Computed values

* Ta2Cr2C3 (C2/m, #12): DFT (PBEsol) mean density of states in a window of roughly ±0.2 eV centred on E_F 0.476 states/eV per atom, Voigt–Reuss–Hill shear modulus 172.9 GPa, Hill-averaged Young's modulus 427.2 GPa, ν_VRH 0.235, v_L (polycrystal) 6.684 km s⁻¹, transverse elastic wave velocity in the polycrystal 3.933 km s⁻¹